r²SCAN predicts that sodium metagallate in I-42d (ε_biax = -3% in the (100) plane, all other strains zero) has a static dielectric constant κ of 6.5.